Simulation summary

| crystal | system | functional | remark | result |
|---|---|---|---|---|
| Ni(111) (clean surface) | ordered monolayer of the thiol C12H10S (R-SH → RS* + ½ H2, R = biphenyl-4-yl), 3.85 molecules per nm², 2 per cell | rev-vdW-DF2 | - | mean number of bonds to the surface 3 per molecule; mean bond length from the molecule's S to the surface's Ni 2.22 Å |
| hydroxylated (-111) surface of monoclinic ZrO2, with 4.5 bridging OH per square nanometre | ordered monolayer of the aminosilane C10H17NSi (O-H* + R-SiMe2(NMe2) → O-SiMe2R* + HNMe2, R = phenyl), 2.25 molecules per nm², 1 per cell | rev-vdW-DF2 | - | mean number of bonds to the surface 1 per molecule; bond length from the molecule's Si to the surface's O 1.67 Å |
| Ag(111) (clean surface) | ordered monolayer of the thiol C6HF5S (R-SH → RS* + ½ H2, R = pentafluorophenyl), 2.78 molecules per nm², 1 per cell | rev-vdW-DF2 | without the metal adatoms that real thiolates bind | mean number of bonds to the surface 2 per molecule; mean bond length from the molecule's S to the surface's Ag 2.53 Å |
| bare rutile SnO2(110) | ordered monolayer of the phosphonic acid C7H9O3P (R-PO(OH)2 → RPO3H* + H*, R = benzyl, H* on a surface anion), 3.11 molecules per nm², 2 per cell | rev-vdW-DF2 | sensitive to the slab's thickness; a proton has passed between the heads, so the equation gives their average form | mean number of bonds to the surface 1.5 per molecule; mean bond length from the molecule's O to the surface's Sn 2.09 Å |
| Ta(110) (clean surface) | ordered monolayer of the carboxylic acid C7HF5O2 (R-COOH → RCOO* + ½ H2, R = pentafluorophenyl), 3.72 molecules per nm², 2 per cell | rev-vdW-DF2 | a carboxylate has bent over, and binds through its carbon too | mean number of bonds to the surface 7.5 per molecule; mean bond length from the molecule's O to the surface's Ta 2.17 Å; mean bond length from the molecule's C to the surface's Ta 2.57 Å |
| bare NiAl(110) | ordered monolayer of C6H6O (R-OH → RO* + ½ H2, R = phenyl), 4.33 molecules per nm², 2 per cell | rev-vdW-DF2 | - | mean number of bonds to the surface 2 per molecule; mean bond length from the molecule's O to the surface's Al 1.96 Å |
| Cu(100) (clean surface) | ordered monolayer of the thiol C7H8S (R-SH → RS* + ½ H2, R = benzyl), 4.51 molecules per nm², 2 per cell | rev-vdW-DF2 | without the metal adatoms that real thiolates bind | mean number of bonds to the surface 4 per molecule; mean bond length from the molecule's S to the surface's Cu 2.41 Å |
| unmodified RuAl (110) surface | ordered monolayer of the phosphonic acid C12H11O3P (R-PO(OH)2 → RPO3H* + ½ H2, R = biphenyl-4-yl), 3.99 molecules per nm², 2 per cell | rev-vdW-DF2 | r2SCAN+rVV10's magnetism here may be an artefact | mean number of bonds to the surface 3 per molecule; mean bond length from the molecule's O to the surface's Al 2.07 Å; mean bond length from the molecule's O to the surface's Ru 2.26 Å |
| Pt(111) (clean surface) | ordered monolayer of the carboxylic acid C7HF5O2 (R-COOH → RCOO* + ½ H2, R = pentafluorophenyl), 3.75 molecules per nm², 2 per cell | rev-vdW-DF2 | - | mean number of bonds to the surface 2 per molecule; mean bond length from the molecule's O to the surface's Pt 2.12 Å |
| surface-hydroxylated alpha-Al2O3(0001) with bridged OH groups at an areal density of 15.3 nm⁻² | ordered monolayer of the silanetriol C6H3F5O3Si (O-H* + R-Si(OH)3 → O-Si(OH)2R* + H2O, R = pentafluorophenyl), 3.41 molecules per nm², 2 per cell | rev-vdW-DF2 | the silanes aren't cross-linked | mean number of bonds to the surface 1 per molecule; mean bond length from the molecule's Si to the surface's O 1.63 Å |